{"formula": "TbPdSb2", "sg": "No. 129", "xc": "r2SCAN", "width of the hyperbolic region [eV]": 0.00}
{"formula": "LaPt5", "sg": "No. 191", "xc": "r2SCAN", "width of the hyperbolic region [eV]": 0.00}
{"formula": "LuAu4", "sg": "I4/m", "xc": "r2SCAN", "width of the hyperbolic region [eV]": 0.00}
{"formula": "RhPt3Sb4", "sg": "No. 10", "xc": "r2SCAN", "width of the hyperbolic region [eV]": 0.00}
{"formula": "Mn2Fe5Al", "sg": "No. 139", "xc": "r2SCAN", "width of the hyperbolic region [eV]": 0.00}
{"formula": "TaW", "sg": "No. 12", "xc": "r2SCAN", "width of the hyperbolic region [eV]": 0.00}
{"formula": "Mg2Ir5CuB2", "sg": "No. 127", "xc": "r2SCAN", "width of the hyperbolic region [eV]": 0.00}
{"formula": "Hf5BN4", "sg": "No. 87", "xc": "r2SCAN", "width of the hyperbolic region [eV]": 0.00}
{"formula": "Pd7Al3", "sg": "No. 12", "xc": "r2SCAN", "width of the hyperbolic region [eV]": 0.00}
{"formula": "Fe4CoGe2", "sg": "No. 166", "xc": "r2SCAN", "width of the hyperbolic region [eV]": 0.00}
{"formula": "Mg2RuGe", "sg": "No. 194", "xc": "r2SCAN", "width of the hyperbolic region [eV]": 0.16}
{"formula": "Pt2Ge", "sg": "I4/mmm", "xc": "r2SCAN", "width of the hyperbolic region [eV]": 0.00}
{"formula": "LaMgPt", "sg": "P-62m", "xc": "r2SCAN", "width of the hyperbolic region [eV]": 0.00}
{"formula": "Fe5Pt", "sg": "No. 123", "xc": "r2SCAN", "width of the hyperbolic region [eV]": 0.00}
{"formula": "Ta6Nb", "sg": "No. 148", "xc": "r2SCAN", "width of the hyperbolic region [eV]": 0.00}
{"formula": "Pd3Pt4Zn", "sg": "No. 12", "xc": "r2SCAN", "width of the hyperbolic region [eV]": 0.00}